DFT results

[r2SCAN] In2AlGaP2As2 (Fmm2), Fe substituting for Al, 1 in 4: ΔE_sub = 1.93 eV
[r2SCAN+rVV10] PbSi2C3 (P63mc): calculated maximum bandgap in the neighbourhood of the Fermi energy = 0.712 eV, calculated HOMO-LUMO gap = 0.712 eV
[WC] GST225 (010) surface (Cm, No. 8), film thickness 6.1 Å: electron affinity (EA) = 3.77 eV
[MACE-MPA-0 (machine-learned potential)] indium gallium zinc oxide (11-20) surface (R3m, No. 160), film thickness 6.6 Å: surface energy = 0.98 J/m²
[PBE] Ga2PSb (100) surface (Pmn2_1, No. 31), film thickness 4.1 Å: electron affinity (EA) = 3.73 eV
[SCAN] BN (P-6m2), sheet, 1 layer (remark: doubtful: it includes the strain energy of another functional's geometry): E_f = -1.43 eV atom⁻¹
[PBE] Co2PBr (P-6m2), (11-20) surface, 9.8 Å film: density of states within about 0.2 eV of the Fermi energy = 0.917 states/eV per atom
[optB88-vdW] AlGaAs2 (010) surface (Cm, No. 8), film thickness 11.9 Å (remark: doubtful: it includes the strain energy of another functional's geometry): surface energy = 0.75 J/m²